Compound; Symmetry; Case; Method; Remark; Result
HfZrO4; Pc; Ga on Hf's site next to N on O's site, polar orthorhombic phase, Hf and Zr in alternate (001) planes, charge +1, spin 1/2, on the O site with 2 Hf and 1 Zr at a mean 2.11 Å, about C1 symmetry, nucleus: Zr with 7 O at 2.04 to 2.31 Å, 3.08 Å from the atom with the most spin; HSE06; -; "quadrupole coupling eQVzz/h of ⁹¹Zr -42.4 MHz; field-gradient asymmetry η 0.24; net spin on the atom (in its Voronoi cell) 0.010 electrons; net s spin on the atom (in its PAW sphere) 0.003 electrons; net p spin on the atom (in its PAW sphere) 0.001 electrons; net d spin on the atom (in its PAW sphere) 0.005 electrons"
monoclinic ZrO2; P21/c; Mg on Zr's site next to Ti on Zr's site, charge -1, spin 1/2, about C1 symmetry, nucleus: Zr with 7 O at 2.03 to 2.26 Å, 2.21 Å from the atom with the most spin; PBEsol on HSE06 geometries; this charge is never the stable one; "quadrupole coupling eQVzz/h of ⁹¹Zr 15.4 MHz; net spin on the atom (in its Voronoi cell) -0.012 electrons"
zircon-type ZrSiO4; -; hydrogen-phosphorus pair (H_i–P_Si), charge -1, spin 1/2, about C1 symmetry, nucleus: Zr with 8 O at 2.20 to 2.36 Å, with the most spin; PBEsol on HSE06 geometries; "not checked against measurements; this charge is never the stable one"; quadrupole coupling eQVzz/h of ⁹¹Zr -31.0 MHz